With LAK, we obtain for MoO2 in Pa-3 (on the lattice of RuO2) a net spin moment of 0.7 μ_B/atom. Calculations on Hf3Ti3CoSeS in P-6 ((0001) plane strained biaxially by +0.8%) with PET-OMAD-S (machine-learned potential) yield a volume per atom of 16 Å3/atom. Calculations on the Cu-Al-Sn compound Cu6AlSn in P-6m2 with r²SCAN yield a density of states N(E) averaged over approximately E_F ± 0.2 eV of 0.299 states/eV per atom. With optPBE-vdW, we obtain for barium rhodium tungsten oxide (BaRhWO6) in P312 an E_form of -2.1 eV/atom. With r²SCANh, we obtain for MgCdZn4Se6 in P3m1 (-0.75% uniaxial strain along [1-100]) a calculated E_g of 2.0 eV. Calculations on the Ca-Y-Al compound CaY3Al8 in R3m ((0001) plane strained biaxially by -3%) with HSE06 yield a density of states N(E) averaged over approximately E_F ± 0.4 eV of 0.411 states/eV per atom. With rev-vdW-DF2, we obtain for In2Ga4Te5Se in Cm (+1.5% biaxial strain in the (010) plane) a volume per atom of 32 Å3/atom. Calculations on SiIn in I-4m2 with PET-OMat-S (machine-learned potential) yield an E_form of 0.4 eV/atom.